Simulation summary

At the r²SCAN with a full core hole level, an O atom (neighbours Zn at 1.98 Å (which has 4 O), In at 2.09 Å (5 O), In at 2.16 Å (5 O), In at 2.16 Å (5 O)) in amorphous InGaZnO4 (defect-free quenched configuration #1, spectral broadening 1 eV, measured ZnO peak used as the energy calibration standard) (remark: such values missed their lab check; a learned potential made the glass) shows an onset energy of the oxygen K-edge NEXAFS spectrum at the 0.25 Mb level of 531.92 eV, an O K-edge XAS centroid (528–548 eV) of 538.62 eV, a X-ray absorption peak energy Ep (O K edge, 1st of 5 peaks) of 533.3 eV, a photon energy of O K-edge absorption peak 2 of 5 of 536.2 eV, a photon energy at the 3rd of 5 O K-edge absorption maxima of 539.4 eV and a position of the 4th of 5 absorption peaks at the O K edge of 542.0 eV.